[DFT (r2SCAN)] L12 Pt₃Mn, (111)-plane biaxial strain: +2%, cell clamped out of plane: lowest optical phonon frequency at Γ (imaginary shown as negative) = 105.9 cm-1
[SCAN+rVV10] trigonal In₂Sn₂STe₄ (P3̄m1): electronic DOS in a window of about ±0.2 eV centered on the Fermi energy = 0.110 states/eV per atom
[DFT (PBEsol)] orthorhombic PtIrW₂ (Pmmm): bulk modulus B = 342 GPa
[DFT (PBEsol)] monoclinic CdZnO₄ (P2₁/c): average high-frequency dielectric constant = 4.445, direction-averaged n(0) = 2.108
[PET-OMat-S (machine-learned potential)] ZnAl4Sb4S (R3m), +2.25% shear strain between [0001] and [1-100] (remark: without LO-TO splitting): highest optical phonon frequency at Γ = 421 cm-1
[CAM-B3LYP] Ag2Al2Se2TeS (P1): calculated direct band gap = 4.973 eV
[PET-OMAD-S (machine-learned potential)] tetragonal Zn₂AuLa₃ (P4/mmm) (remark: doubtful: it relaxed to a cell whose proportions differ from the given one's by over 8%): G_Hill = 13.55 GPa, Young's modulus (Voigt–Reuss–Hill average) = 37.55 GPa, elastic modulus C11 = 70.92 GPa, elastic modulus C12 = 61.94 GPa, elastic modulus C13 = 47.65 GPa, elastic modulus C33 = 54.09 GPa
[vdW-DF3-opt2] trigonal AlGa₃N₄ (P3m1), (0001) in-plane biaxial strain of -2.4%: V/N = 10.9 Å3/atom
[hybrid DFT (HSE06)] zinc-blende GaAs: lattice parameter a = 5.683 Å, density ρ = 5.235 g/cm3, average distance from each atom to its closest neighbor = 2.461 Å, shortest As–neighbor distance in the first coordination shell = 2.461 Å, longest As–X distance (X = first-shell neighbor) = 2.461 Å [observed: a = 5.653 Å (zincblende, 300 K), density 5.31 g/cm³ (cubic, 298 K)]
[DFT (PBEsol)] ScTi5W2Zn4 (I4/mmm): V/N = 15.7 Å3/atom
[MS2] tetragonal Ca₄AsBiO (I4mm) (remark: doubtful: it includes the strain energy of another functional's geometry): enthalpy of formation = -1.67 eV per atom
[DD-RSH-CAM] monoclinic LuS₂ (C2/m): calculated direct band gap = 3.421 eV
[LAK] tetragonal Cd₄Ba₂P₂SbAs (I4mm): CBM effective mass = 0.22 m₀
[SG4] tetragonal SnCd₂SiP₄ (I4̄2m) (remark: doubtful: the gap is so narrow that the bands may be inverted): CBM effective mass = 0.07 m₀
[GW (G₀W₀@HSE06)] monoclinic CaTeO₄ (P2/c), in the CaWO₄ lattice: calculated direct band gap = 5.282 eV
[DFT (r2SCAN)] rhombohedral Re₄S₄Te₃Se (R3m), (0001) in-plane biaxial strain of -0.5%: lattice parameter a = 7.007 Å, unit-cell edge length c = 17.68 Å, density ρ = 8.848 g/cm3, average distance from each atom to its closest neighbor = 2.470 Å, shortest Te–neighbor distance in the first coordination shell = 2.798 Å, longest Te–X distance (X = first-shell neighbor) = 2.804 Å